Computed values

compound; space group; case; method; remark; total spin moment per cell [μ_B]; maximum local spin moment [μ_B]
Al5As3PSb; #1; neutral Al vacancy (next to 2 As and 2 P), supercell of 30 atoms; PBEsol; doubtful; 0.434; 0.046
4H-carborundum; -; Al-on-Si substitution (site 1 of 2), 1-in-16 doping, with +1% equibiaxial strain parallel to (0001); LDA; doubtful; 0.067; 0.016
hexagonal La2O3; P-3m1; F substituting for O (6-fold site), under +1% of biaxial strain in the (0001) plane, 1 in 18; LDA (VWN); doubtful; 0.001; 0.000
In3N7Sc2Y2; #44; C-on-N substitution (site 1 of 7), 14.3% C doping; LDA; doubtful; 0.233; 0.063
W2Se3Te; P3m1; P substituting for Te, 1 in 4; PBEsol; doubtful: the moment doesn't fit the electron count, so bands are partly filled on this k-mesh; 0.661; 0.136
Al3InN4; #215; neutral Al vacancy, supercell of 32 atoms; PBE; -; 3.001; 0.406
BGaS2; #187; neutral B vacancy, supercell of 32 atoms; rev-vdW-DF2; -; 1.001; 0.217
α-Si3N4; P31c; Al substituting for Si (site 1 of 2), 1 in 12; PBE; doubtful; 0.499; 0.104
ilmenite-type cadmium metatitanate; -; N-on-O substitution, 16.7% N doping; PBEsol+U; -; 1; 0.635
LiNaNb2O6; #146; neutral Na vacancy, supercell of 40 atoms; PBE; doubtful: the moment doesn't fit the electron count, so bands are partly filled on this k-mesh; 0.869; 0.053
Hf2ZrSe6; C2/m; neutral Hf vacancy, 27-atom cell; PBE+D3(BJ); doubtful: the cell, or its vacuum, may be too small for this result; 0.388; 0.046
O8Sn3Ti; #65; neutral H in an interstitial position, supercell of 24 atoms; B3LYP; doubtful; 0.000; 0.005